La2Pd2GeAs (P-6m2); r2SCAN; La 5d projected DOS at the Fermi level (states/eV per La atom): 0.45; La 4f projected DOS at the Fermi level (states/eV per La atom): 0.067; Pd 4d projected DOS at the Fermi level (states/eV per Pd atom): 0.32; Ge 4s projected DOS at the Fermi level (states/eV per Ge atom): 0.014; Ge 4p projected DOS at the Fermi level (states/eV per Ge atom): 0.98; As 4s projected DOS at the Fermi level (states/eV per As atom): 0.009
SrAg2GeF8 (P2/m); r2SCAN; ratio of bulk to shear moduli (K/G): 2.93; speed of sound (longitudinal): 3.65 km/s; shear-wave speed cs: 1.77 km/s; mean acoustic wave velocity: 1.99 km/s; Debye temperature: 242 K; κ_min: 0.67 W/m·K
Sc6Ir5Ag (Immm); r2SCAN; density of states at the Fermi level with spin-orbit coupling: 0.40 per eV per atom
NaIn2PuBr6 (R3); r2SCAN+U; closest Pu–Br contact distance: 2.87 Å; closest Na–Br contact distance: 2.92 Å; closest In–Br contact distance: 3.29 Å
ordered Ni3Ge0.5Si0.5 (P4/mmm); r2SCAN; L* value: 86; redness (a*): -1; b* value: 7; metric chroma C*ab: 7
Sc6OsTe2 (P-62m); r2SCAN; reflectance dip wavelength: 520 nm; minimum reflectance of the dip: 35 %
Ta3Nb2Pt (P4/mmm); r2SCAN; Ta 5d PDOS per atom integrated over occupied states: 3.9; centroid of the occupied Ta 5d PDOS (EF = 0): -2.17 eV; Nb 4d PDOS per atom integrated over occupied states: 4.4; centroid of the occupied Nb 4d PDOS (EF = 0): -1.88 eV; Pt 5d PDOS per atom integrated over occupied states: 8.8; centroid of the occupied Pt 5d PDOS (EF = 0): -4.41 eV
Rb2BaOsO4 (I-4); r2SCAN shifted to the HSE06 gap; n⊥c (λ = 589 nm): 2.17; index of refraction along c at a wavelength of 589 nm: 1.94
VWRu2 (P4/mmm); r2SCAN; E_form: -0.1 eV per atom
Y4PdSe2S (P2/m); r2SCAN; unscreened Drude ħω_p: 2.93 eV; lowest of the three principal unscreened plasma energies: 2.58 eV; lowest-energy plasmon: 12.67 eV; fraction of incident sunlight absorbed by an opaque specimen: 54 %; visible light transmission (VLT) through a 10 nm film: 53 %; width of the hyperbolic frequency range: 0.00 eV
Li2CaUF8 (I-4); r2SCAN+U; calculated minimum direct energy gap: 1.85 eV; calculated electronic band gap Eg with SOC included: 1.69 eV
SrSnSe2 (P21/c); r2SCAN+rVV10; distance to the convex hull: 9 meV atom⁻¹; cohesive energy: 4.13 eV per atom; mass density: 5.16 g/cm³; spin-orbit-corrected formation energy per atom: -1.418 eV per atom
Ba2MgZnBi4 (I-4m2); r2SCAN+rVV10; mean atoms-in-molecules (AIM) basin volume for Ba: 29.3 Å³; mean atoms-in-molecules (AIM) basin volume for Mg: 7.5 Å³; mean atoms-in-molecules (AIM) basin volume for Zn: 20.7 Å³; mean atoms-in-molecules (AIM) basin volume for Bi: 43.8 Å³
Li2SrHfCl8 (P-1); r2SCAN+rVV10; zz component of the Li electric-field-gradient tensor in its principal axis system: 0.093 ×10²¹ V/m²; EFG asymmetry parameter η at the Li site: 0.35; absolute value of eQV_zz/h at the lithium nucleus: 0.090 MHz; highest Li NQR frequency: 0.046 MHz; zz component of the Sr electric-field-gradient tensor in its principal axis system: 6.64 ×10²¹ V/m²; EFG asymmetry parameter η at the Sr site: 0.82
La6SnAs2Te3 (C2/m); r2SCAN+rVV10; density of states at the Fermi level: 0.39 per eV per atom
Zr2NbS6 (C2/m); HSE06; calculated minimum direct energy gap: 0.57 eV
KLiTcCl6 (P-31c); r2SCAN+rVV10 shifted to the HSE06 gap; n⊥c (λ = 589 nm): 1.90; index of refraction along c at a wavelength of 589 nm: 1.88
Cu2MgSnSe4 (Pmn21); r2SCAN; zz component of the Cu electric-field-gradient tensor in its principal axis system: -1.50 ×10²¹ V/m²; EFG asymmetry parameter η at the Cu site: 0.57; absolute value of eQV_zz/h at the copper nucleus: 7.97 MHz; highest Cu NQR frequency: 4.19 MHz; zz component of the Mg electric-field-gradient tensor in its principal axis system: 0.068 ×10²¹ V/m²; EFG asymmetry parameter η at the Mg site: 0.42
Co16Ni13 (I-43m); r2SCAN; nearest-neighbour Co–Co distance: 2.20 Å; closest Co–Ni contact distance: 2.30 Å
Cu6InGa (Pmm2); r2SCAN; mean net atomic charge of Cu from Bader analysis: -0.10 e; mean net atomic charge of In from Bader analysis: 0.37 e; mean net atomic charge of Ga from Bader analysis: 0.22 e
Y12Pt6In (Im-3); r2SCAN; E_form: -0.9 eV per atom
Sb2O2(CO3) (Cm); r2SCAN+rVV10; O 2p PDOS per atom integrated over occupied states: 4.9; mean energy of the filled oxygen 2p states measured from the valence band edge: -3.42 eV
Sr2GeSe3 (C2/c); r2SCAN+rVV10 shifted to the HSE06 gap; refractive index along the b axis at 589 nm: 2.78; index of refraction for 589 nm light polarized perpendicular to the bc-plane: 2.85; index of refraction along c at a wavelength of 589 nm: 2.95
InSe3 (P1); r2SCAN+rVV10; conduction-band density-of-states effective mass: 0.65 m0; 300 K effective density of conduction-band states NC: 1.3e+19 cm^-3; CB1–CB2 separation: 0.67 eV; effective mass (holes): 1.1 m0; valence band DOS mass: 1.8 m0; effective valence band density of states (300 K): 6.2e+19 cm^-3
Cu2CoGa (F-43m); r2SCAN; absorption cross section per unit volume of a small sphere in water from 400 to 700 nm: 21 μm²/μm³; absorption cross section per unit volume of a small sphere in water from 700 to 1350 nm: 4.2 μm²/μm³
Cd3Tl2Sb3 (C2/m); r2SCAN+rVV10; cell volume per atom: 29 Å³/atom
Sr2Mg12Ag5 (R-3m); r2SCAN; density of states at the Fermi level: 0.41 per eV per atom
Co2NiCu (R-3m); r2SCAN; L* value: 84; redness (a*): 1; b* value: 3; metric chroma C*ab: 3
C4H12N14O2 (P21/c); r2SCAN+rVV10; bulk modulus K: 20 GPa
Ca5MgCl12 (C2/m); r2SCAN+rVV10; electron effective mass parallel to the layers: 0.96 m0; conduction-band density-of-states effective mass: 3.7 m0; 300 K effective density of conduction-band states NC: 1.8e+20 cm^-3; CB1–CB2 separation: 0.10 eV; effective mass (holes): 1.7 m0; in-plane hole effective mass: 3.5 m0
Ta3Cr8Si8 (Pnma); r2SCAN; cell volume per atom: 13 Å³/atom
calcium carbide (C2/m); r2SCAN shifted to the HSE06 gap; E_onset (direct absorption, α = 1/μm): 3.92 eV; calculated onset–gap separation (E_onset − E_gap): 1.24 eV; E_onset (direct absorption, α = 10/μm): 4.38 eV; optical absorption coefficient for vertical transitions at a wavelength of 589 nm: 0.00 per μm; ideal solar cell efficiency for a 0.5 μm thick absorber with direct absorption only: 0.1 %